compound & symmetry & theory & remark & energy of mixing from Pb4SnSeTe4 and Pb4SnSeS4 in the Imm2 structure [meV/atom] \\
\hline
Pb$_4$SnSeTe$_2$S$_2$ & Imm2, No. 44 & MS2 & doubtful: it includes the strain energy of another functional's geometry & 36.04 \\